Computed values

HfTaCo2H6 [Amm2] was studied in r2SCAN, where its average QTAIM atomic volume of Hf equals 11.9 Å³, its average QTAIM atomic volume of Ta equals 12.4 Å³, its average QTAIM atomic volume of Co equals 11.4 Å³ and its average QTAIM atomic volume of H equals 4.3 Å³.
MnICl3 [P2_1/c] was studied in r²SCAN+U+rVV10, where its average QTAIM atomic volume of Mn equals 10.0 Å³, its average QTAIM atomic volume of I equals 43.0 Å³ and its average QTAIM atomic volume of Cl equals 27.9 Å³.
Within r²SCAN+rVV10, P4S5 (tetraphosphorus pentasulfide) [P2_1] is found to have an average QTAIM atomic volume of P of 18.1 Å³ and an average QTAIM atomic volume of S of 28.4 Å³.
C14H8Cl2CuO4 [P2_1/c] was studied in r²SCAN+rVV10, where its average QTAIM atomic volume of Cu equals 11.2 Å³, its average QTAIM atomic volume of H equals 6.1 Å³, its average QTAIM atomic volume of C equals 9.3 Å³, its average QTAIM atomic volume of O equals 14.3 Å³ and its average QTAIM atomic volume of Cl equals 29.7 Å³.